First-principles data

AlN, point defect H<sub>N</sub>, 1×10²⁰ cm⁻³ neutral defects, hydrogen relaxed off-site into a vacancy–interstitial-like configuration, averaged over crystal directions; PBEsol (partly with r²SCAN force constants) + T-matrix and Boltzmann transport (remark: the same calculation in r2SCAN missed its lab check); lattice thermal conductivity suppression (1 − κ<sub>L</sub>/κ<sub>L</sub>,0) at 300 K 60 %; thermal resistivity increment ΔW (300 K) 4.8 m K/kW
bixbyite In2O3 (space group Ia-3), Ga on In's site, S6-symmetric In site, charge +2, no free-carrier scattering, 1e20 defects/cm³; HSE06 (partly with r²SCAN force constants) + T-matrix and Boltzmann transport (remark: the same calculation in r2SCAN missed its lab check on dopants that give free carriers; the defect's scattering is probably a little low; rough, as an atom is too loosely held to be harmonic); lattice thermal conductivity suppression (1 − κ<sub>L</sub>/κ<sub>L</sub>,0) at 300 K 28 %; thermal resistivity increment ΔW (300 K) 31 m K/kW
GaInO<sub>4</sub>Zn (space group R3m), point defect Ti<sub>Zn</sub>, ordered approximant, 1e20 defects/cc, each with charge +2, excl. free-carrier scattering, directional avg.; r²SCAN + T-matrix and Boltzmann transport (remark: this method missed its lab check on dopants that give free carriers; the defect's scattering is probably a little low; the real, disordered material conducts heat much less well; probably a little high, from the phonon mesh); lattice thermal conductivity suppression (1 − κ<sub>L</sub>/κ<sub>L</sub>,0) at 300 K 13 %; thermal resistivity increment ΔW (300 K) 6.1 m K/kW
AsIn, point defect Sc<sub>In</sub>, neutral charge state, defect density 1×10²⁰ cm⁻³; r²SCAN + T-matrix and Boltzmann transport (remark: this method missed its lab check; the host's gap nearly or wholly closes in this functional); lattice thermal conductivity suppression (1 − κ<sub>L</sub>/κ<sub>L</sub>,0) at 300 K 37 %; thermal resistivity increment ΔW (300 K) 24 m K/kW
beta-Ga<sub>2</sub>O<sub>3</sub> (space group C2/m), point defect Cu<sub>i</sub>, direction-averaged, q = +1, n<sub>def</sub> = 1e20 cm⁻³, carrier-phonon scattering not included; HSE06 (partly with r²SCAN force constants) + T-matrix and Boltzmann transport (remark: the same calculation in r2SCAN missed its lab check on dopants that give free carriers; the defect's scattering is probably a little low; probably a little high, from the phonon mesh); lattice thermal conductivity suppression (1 − κ<sub>L</sub>/κ<sub>L</sub>,0) at 300 K 15 %; thermal resistivity increment ΔW (300 K) 11 m K/kW
4H-SiC (space group P63mc), vacancy on Si's site, 4H polytype, quasi-cubic (k) Si site, charge +2, no free-carrier scattering, 1e20 defects/cm³, averaged over directions; r²SCAN + T-matrix and Boltzmann transport (remark: this method missed its lab check on dopants that give free carriers; the defect's scattering is probably a little low; the change in the bonds probably reaches beyond the atoms calculated; rough, as its electronic state depends on the k-points; a lower structure may have been missed; this charge state may not be the stable one; sensitive to a small gap between the defect's levels); lattice thermal conductivity suppression (1 − κ<sub>L</sub>/κ<sub>L</sub>,0) at 300 K 66 %; thermal resistivity increment ΔW (300 K) 4.6 m K/kW
InP, substitutional vanadium impurity at the In site, 1×10^20 uncharged defects per cm³, each with 2 unpaired electrons; r²SCAN + T-matrix and Boltzmann transport (remark: this method missed its lab check; leaves out scattering by the defect's spin or reorientation); lattice thermal conductivity suppression (1 − κ<sub>L</sub>/κ<sub>L</sub>,0) at 300 K 47 %; thermal resistivity increment ΔW (300 K) 14 m K/kW
zinc blende BN, point defect As<sub>N</sub>, neutral charge state, defect density 1×10²⁰ cm⁻³; PBEsol (partly with r²SCAN force constants) + T-matrix and Boltzmann transport (remark: the same calculation in r2SCAN missed its lab check); lattice thermal conductivity suppression (1 − κ<sub>L</sub>/κ<sub>L</sub>,0) at 300 K 60 %; thermal resistivity increment ΔW (300 K) 1.7 m K/kW